DFT results

face-centered cubic aluminum(111)/orthorhombic iron disilicide (110); r²SCAN+rVV10; shortest distance across: 2.41 Å; interface dipole: -0.566 eV
tetragonal molybdenum dioxide (001)/cubic antiperovskite Na3OCl(100); r²SCAN+rVV10; shortest distance across: 1.86 Å; interface dipole: 2.53 eV
monoclinic barium orthotitanate (10-1)/cubic cadmium selenide (110); r²SCAN+rVV10 with HSE06 band edges; valence offset (film less substrate): -2.12 eV; conduction offset (film less substrate): 2.26 eV
ZnBe2S3 in No. 43; r²SCAN; volume: 16 Å³/atom
monoclinic Pt3Si(10-1) deposited on cubic magnesium aluminate (110); r²SCAN+rVV10 with HSE06 band edges (remark: this method failed a lab check: a barrier's change between two metals on one substrate); electron barrier: 3.66 eV; hole barrier: 3.61 eV
cubic lithium sulfide (111)/hexagonal molybdenum ditelluride (0001); r²SCAN+rVV10; work of separation: 0.272 J/m²; shortest distance across: 3.17 Å; interface dipole: -0.236 eV
tetragonal yttrium phosphate (110)/tetragonal Na2HgO2(001); r²SCAN+rVV10 with HSE06 band edges; valence offset (film less substrate): -2.16 eV; conduction offset (film less substrate): 2.92 eV
monoclinic niobium diantimonide (001) deposited on rhombohedral gallium oxide (01-12); r²SCAN+rVV10 with HSE06 band edges (remark: this method failed a lab check: a barrier's change between two metals on one substrate); electron barrier: 0.292 eV; hole barrier: 4.34 eV
single-layer germanium selenide in contact with titanium diselenide; r²SCAN+rVV10 with HSE06 band edges (remark: this method failed a lab check: a barrier's change between two contacts, against spectra); electron barrier: 1.76 eV; hole barrier: 0.112 eV
hexagonal tungsten carbide (10-10) deposited on rhombohedral barium hexafluorogermanate (11-20); r²SCAN+rVV10 with HSE06 band edges (remark: this method failed a lab check: a barrier's change between two metals on one substrate); electron barrier: 3.36 eV; hole barrier: 5.19 eV
B3 beryllium telluride (110)/cubic scandium oxide (110); r²SCAN+rVV10; work of separation: 0.742 J/m²; shortest distance across: 1.51 Å; interface dipole: 1.73 eV
bilayer PbBi2Se4; r²SCAN+rVV10 (remark: this method failed a lab check: work of separation); work of separation: 0.297 J/m²